First-principles data

According to r2SCAN+rVV10, a wurtzite AlN(0001) slab between two VN(110) contacts held at equal potential (monodomain ferroelectric 8 cation layers thick, rocksalt-structured VN strained to be commensurate with it, sharp interfaces) (remark: not checked against measurements; the electrode is strained by up to 7.3%; an electrode reconstructed) has an out-of-plane polarization in the film's middle as a share of the bulk's of 99 %.

According to HSE06, Si-site Al paired with a vacant O site in α-quartz silica (P3221) (most stable geometry for each charge state) (remark: not checked against measurements) has a relaxation volume (charge +1, Fermi level at the valence band top) of 6.2 Å³, a relaxation volume (charge +1, Fermi level at the conduction band bottom) of 23.0 Å³, a slope of the formation energy with tensile biaxial strain in the (001) plane (charge +1, Fermi level at the valence band top) of -26 meV/%, a slope of the formation energy with tensile strain under uniaxial stress along [100] (charge +1, Fermi level at the valence band top, minimum over orientations) of -22 meV/% and a slope of the formation energy with tensile strain under uniaxial stress along [100] (charge +1, Fermi level at the valence band top, maximum over orientations) of -6 meV/%.

According to optB88-vdW//r2SCAN+rVV10, RuO4 adsorbed on a full inhibitor layer of methanesulfonic acid (bound by MeSO3H + NH2* → CH3SO3* + NH3; 3.4 per nm²), less one molecule per cell, on amorphous Si3N4 with 4.3 NH2 and 4.3 NH per nm² (1.16 nm² cell) (remark: not checked against measurements; one patch of a glass that a learned potential made; the slab has a lower form) has a molecular adsorption energy (negative if bound) of -0.79 eV.

According to r2SCAN with a full core hole, an O atom (neighbours Ga at 1.87 Å (which has 4 O), Ga at 1.88 Å (4 O), In at 2.20 Å (6 O)) in a-InGaZnO4 obtained at a quenching rate of 270 K ps⁻¹ (undefected host, quenched structure no. 2, broadening width 1 eV, energies corrected to reproduce the experimental peak in ZnO) (remark: such values missed their lab check; a learned potential made the glass) has an onset of the O K-edge absorption (where the cross-section reaches 0.25 Mb) of 532.46 eV, a centroid of the O K-edge absorption (over 528 to 548 eV) of 538.37 eV, a peak energy of the O K-edge absorption (1st of 2 peaks) of 534.6 eV and a peak energy of the O K-edge absorption (2nd of 2 peaks) of 538.2 eV.

At the HSE06 ΔSCF on r2SCAN+rVV10 geometries level, a surface Si atom (bonded to H and 2 Si, and to F of the adsorbate; 0.1 Å above the adsorbate-free surface's top heavy atom) beside reacted hexafluorobutadiene (split into C4F5 (on Si) and F (on Si)) on Si(100)-(2×1), with one H on each dimer atom (coverage 0.85 per nm²) (remark: its lab check passed, but had no case like this; other products may be lower) shows a core-level Si 2p3/2 binding energy (from the vacuum level of the adsorbate-free surface, calibrated to one measured line) of 105.36 eV and a core-level Si 2p3/2 binding-energy shift (relative to the substrate's own line) of 1.45 eV.

According to r2SCAN+rVV10, an inhibitor layer of butylphosphonic acid (bound by BuPO3H2 → PC4H10O3* + ½ H2) on bare Mo(110) surface (1.54 nm² supercell) (remark: this method missed its lab check on layers' densities and losses; its electronic state is in doubt) has a reaction energy per added molecule (from 5.9 to 6.5 per nm²) of 3.14 eV.

According to LAK on r2SCAN geometries, a Ga atom (bonded to 4 O; 3.29 Å from the defect) at an O vacancy (charge 0; the missing O was bonded to 1 Ga and 2 Zn; nearest metals Zn at 1.6 Å, Ga at 1.6 Å, Zn at 2.2 Å, Zn at 2.6 Å and Ga at 3.3 Å) in amorphous In-Ga-Zn oxide (In:Ga:Zn = 1:3:6) (remark: such values missed their lab check; a learned potential made the glass) has a quadrupole coupling C_Q of ⁷¹Ga of 26.2 MHz.

At the B2GP-PLYP-D3(BJ)//ωB97X-D3(BJ) level, gaseous RhO⁺ (triplet, cation of: rhodium monoxide) (remark: the singlet is spin-contaminated, so the true gap is probably about twice this) shows an electronic energy of the singlet relative to the triplet of 0.35 eV.

According to r2SCAN+rVV10, the removal of one surface atom as AlCl3(g) on clean (10-10) surface of AlN following HCl adsorption to a coverage of 6.5 molecules/nm² (0.93 nm² surface cell) (remark: not checked against measurements; an upper bound) has a removal energy (at the easiest site found, with any ligands taken from the surface) of 6.46 eV.

According to r2SCAN, amorphous indium gallium zinc oxide (In:Ga:Zn = 10:1:1 in atomic ratio) with interstitial oxygen (at a site where it rests at charge 0 as a peroxide ion, with O bonded to In at 2.23 Å, In at 2.25 Å, and O bonded to Zn at 1.97 Å, In at 2.26 Å, In at 2.41 Å, Fermi level at the conduction band minimum, against ½O2) (remark: a learned potential made the glass; not checked against measurements, and a related check on crystals missed; a single hole may be bound too weakly; one site in one model) has a formation energy (charge -1) of 0.50 eV.

At the r2SCAN level, molybdenum disilicide (MoSi2) (I4/mmm) (C11b-type, uniaxial deformation normal to the (001) plane, zero transverse strain) shows a strain energy (at 1.2% tensile strain) of 3.1 meV/atom, a strain energy (at 3% tensile strain) of 18.5 meV/atom, a strain energy (at 6% tensile strain) of 67.5 meV/atom and a strain energy (at 9% tensile strain) of 138.1 meV/atom.

According to PBEsol, rocksalt-structured AlN with substitutional Gd at a cation fraction of 8.33% (zero stress, one Al44Gd4N48 special quasirandom structure (SQS)) (remark: the same calculation in r2SCAN+rVV10 missed its lab check) has an energy relative to the wurtzite phase of 275.5 meV per formula unit.

At the ωB97M-V//ωB97X-D3(BJ) level, the reactant complex of the gas-phase ligand exchange Pt(acac)2 + AlH(CH3)2 → PtH(acac) + Al(acac)(CH3)2 (singlet; acac: acetylacetonate) (remark: not checked against measurements) shows an enthalpy at 298 K relative to the separated reactants of -74.5 kJ/mol.

At the ωB97M-V//ωB97X-D3(BJ) level, gaseous Mo(NtBu)(NMe2) (name: (tert-butylimido)(dimethylamido)molybdenum) shows a change in the anion's energy on relaxing from the neutral's geometry of -0.06 eV.

At the PBEsol + Landauer transport level, Zn substituting for Ru at the Σ5 (310)[001] symmetric tilt grain boundary in CsCl-type RuAl (3.55 solute atoms per nm²) (remark: the same calculation in r2SCAN missed its lab check on pure metals' clean boundaries; may not be converged) shows a specific resistance added to the clean boundary's of -0.15 fΩ m², a specific resistance of 2.09 fΩ m², a mean electron reflection probability of 73.3 % and a Landauer conductance per area of 0.3506 ×10¹⁵ S/m².

At the r2SCAN level, an O atom (bonded to 3 In and 1 Ga at 1.85 to 2.55 Å) in amorphous In-Ga-O with In:Ga = 1:1 (pristine, quenched model 1) (remark: such values missed their lab check; a learned potential made the glass) shows a quadrupole coupling C_Q of ¹⁷O of 2.67 MHz and a field-gradient asymmetry η of 0.63.

According to PBE0-D3(BJ)//ωB97X-D3(BJ), the gas-phase dissociative ionization e⁻ + GaH2(OSiMe3) → GaH(OSiMe3) + H⁺ + 2 e⁻ (remark: not checked against measurements) has a thermochemical threshold energy at 0 K of 16.82 eV.

At the LDA level, a 6-layer stack of MoS2 in AbA BcB AbA BcB AbA BcB stacking (sites lettered from the bottom, anions in capitals) (remark: not checked against measurements) shows a lattice constant (fixed at the lone layer's) of 3.120 Å, an electrostatic potential step (vacuum above minus below) of -85.6 mV and an out-of-plane 2D polarization (positive upward) of -0.758 pC/m.

According to r2SCAN+rVV10, the reaction NH2* + H* → NH3(g) (recombinative desorption) at two neighbouring top atoms (Sc-NH2 and Ga-H) on otherwise H-terminated GaN(0001) (H-covered to 0.75 monolayer, 1.05 nm² periodic surface cell) (remark: not checked against measurements; the surface rearranged as it relaxed) has a reaction energy (to the separated products) of 3.18 eV, a reaction energy (to the adsorbed products, before desorption) of 1.62 eV and a desorption energy of the gaseous product of 1.56 eV.

According to rev-vdW-DF2//r2SCAN+rVV10, SiH3(NMe2) adsorbed on bare β-Ga2O3(010) (coverage 0.73 per nm², reacted: split into SiC2H8N (on Ga and O) and H (on Ga), 1 Si-H bond opened) (remark: not checked against measurements; the surface is metastable, as it has a lower form; other products may be lower) has a reactive adsorption energy from the gas (negative if exothermic) of -3.38 eV.

At the LC-ωPBE-D3(BJ)/SMD//B3LYP-D4 with no outer waters level, the aqueous conversion of [Ce(HO2)(H2O)7]³⁺ (distorted capped square antiprismatic, singlet, ligand bound by 1 O and 1 OH, protonated at coordinated O) to [Ce(HO2)(H2O)8]³⁺ (bicapped square antiprismatic, singlet, ligand bound by 1 O and 1 OH, protonated at coordinated O) (balanced by liquid water; ligand, in any protonation state: peroxide) (remark: not checked against measurements) shows a standard Gibbs energy change at 25 °C of 25.6 kJ/mol.

According to PBEsol, substitutional Ni (Si site) at the (111) twin boundary of NiSi in the MnP structure (solute coverage of 0.88 nm⁻²) (remark: not checked against measurements) has a segregation energy from the same sort of site in bulk NiSi (negative if bound) (most stable site) of -1.10 eV.

At the B2GP-PLYP-D3(BJ)//ωB97X-D3(BJ) level, the gas-phase dissociation NbMe2 → NbMe + CH3 (remark: not checked against measurements) shows a bond dissociation energy at 0 K of 2.81 eV.

According to optB88-vdW//rev-vdW-DF2, NO adsorbed on the N termination of epsilon-TaN(10-11) (remark: the same calculation in rev-vdW-DF2 missed its lab check on binding energies) has a harmonic free energy of adsorption at 10 Pa (200 °C) of -3.19 eV, a harmonic free energy of adsorption at 10 Pa (300 °C) of -2.93 eV and a harmonic free energy of adsorption at 10 Pa (400 °C) of -2.67 eV.